DFT results

Compound; Space group; System; Theory; Remark; Result
MoAl; P4/mmm; -; HSEsol; -; lowest optical phonon at the zone centre (negative if imaginary) 202.7 cm⁻¹
Al4GaN5; Immm; -2.4% biaxial strain in the (001) plane; PBEsol; -; "lowest optical phonon at the zone centre (negative if imaginary) 174.0 cm⁻¹; mean electronic relative permittivity 5.495; long-wavelength refractive index (mean over directions) 2.344"
Fe2Co; I4/mmm; -; MACE-MPA-0 (machine-learned potential); -; lowest optical phonon at the zone centre (negative if imaginary) 204.3 cm⁻¹
SrNi2As2; I4/mmm; under biaxial strain of -1.5% in the (100) plane; MACE-MPA-0 (machine-learned potential); -; lowest optical phonon at the zone centre (negative if imaginary) -37.65 cm⁻¹
BiNbO4; Cmc21; -; PBEsol; -; "lowest optical phonon at the zone centre (negative if imaginary) -86.82 cm⁻¹; mean electronic relative permittivity 6.606; long-wavelength refractive index (mean over directions) 2.570"
BiCuO4; Cmmm; -1% biaxial strain in the (001) plane; HISS; doubtful: it relaxed to a cell whose proportions differ from the given one's by over 8%; lowest optical phonon at the zone centre (negative if imaginary) -439.9 cm⁻¹
wurtzite ZnS; -; [1-100]–[0001] shear strain: +2.25%; r2SCAN; -; lowest optical phonon at the zone centre (negative if imaginary) 71.90 cm⁻¹
C3Si7; Imm2; -; r2SCAN; -; lowest optical phonon at the zone centre (negative if imaginary) -574.2 cm⁻¹
B3AlP3As; Amm2; at a pressure of 3 GPa; MACE-MPA-0 (machine-learned potential); -; lowest optical phonon at the zone centre (negative if imaginary) 89.12 cm⁻¹
MgLa2Y; P4/mmm; -; HSEsol; -; lowest optical phonon at the zone centre (negative if imaginary) -42.43 cm⁻¹
KGa2F7; Cmmm; lattice parameters set to KSc2F7 values; PBEsol; -; "lowest optical phonon at the zone centre (negative if imaginary) -75.86 cm⁻¹; mean electronic relative permittivity 2.485; long-wavelength refractive index (mean over directions) 1.576"
La2YFe3Si6; C2/m; [100]–[010] shear strain: +2.25%; PET-OMAD-S (machine-learned potential); -; lowest optical phonon at the zone centre (negative if imaginary) 39.72 cm⁻¹
GaAl2N3; P63mc; -; r2SCAN; -; "lowest optical phonon at the zone centre (negative if imaginary) 92.79 cm⁻¹; mean lattice thermal conductivity at 300 K 162.6 W/(m K); lattice thermal conductivity across the c axis at 300 K 195.2 W/(m K); lattice thermal conductivity along the c axis at 300 K 97.56 W/(m K); mean lattice thermal conductivity at 300 K with a single isotope of each element 170.7 W/(m K)"
Ag5Pt; Pmmm; -; MACE-MPA-0 (machine-learned potential); -; lowest optical phonon at the zone centre (negative if imaginary) 43.13 cm⁻¹
MgCd5S6; R3; lattice parameters set to MgCd5Se6 values; PBEsol; -; lowest optical phonon at the zone centre (negative if imaginary) 52.37 cm⁻¹
NaAlGeO4; I-4; lattice parameters set to NaGaGeO4 values; PBEsol; -; "lowest optical phonon at the zone centre (negative if imaginary) 117.2 cm⁻¹; mean electronic relative permittivity 2.648; long-wavelength refractive index (mean over directions) 1.627; birefringence (extraordinary less ordinary index) 0.012"
SrSnS2; Cm; -; PBEsol; -; lowest optical phonon at the zone centre (negative if imaginary) -36.24 cm⁻¹
Na2AcYS4; P2/m; at 6 GPa; PET-MAD-S 1.6 (machine-learned potential); -; lowest optical phonon at the zone centre (negative if imaginary) 59.92 cm⁻¹
Cd2Zn3Se4Te; Imm2; -; PBEsol; -; lowest optical phonon at the zone centre (negative if imaginary) 33.20 cm⁻¹
Pb3Sn2SeTe4; I4mm; +1.2% [100] uniaxial strain; PET-OMAD-S (machine-learned potential); -; lowest optical phonon at the zone centre (negative if imaginary) -28.89 cm⁻¹
CoAgTe4; P2/m; at 1.5 GPa; LDA; -; lowest optical phonon at the zone centre (negative if imaginary) 73.12 cm⁻¹
TiCu2Ga; P4/mmm; -; PBEsol; -; "lowest optical phonon at the zone centre (negative if imaginary) 126.4 cm⁻¹; resistivity from phonons at 300 K (in the basal plane) 33.68 μΩ cm; resistivity from phonons at 300 K (along c) 16.55 μΩ cm; electron-phonon coupling constant λ 0.501; electrons' mean free path at 300 K 3.212 nm"
V4AgAlC2; P-6m2; -; PBEsol; -; "lowest optical phonon at the zone centre (negative if imaginary) 86.50 cm⁻¹; resistivity from phonons at 300 K (in the basal plane) 18.45 μΩ cm; resistivity from phonons at 300 K (along c) 59.68 μΩ cm; electron-phonon coupling constant λ 0.229; electrons' mean free path at 300 K 7.443 nm"
PdNiSn; P4/nmm; -; HSE06; -; lowest optical phonon at the zone centre (negative if imaginary) 58.38 cm⁻¹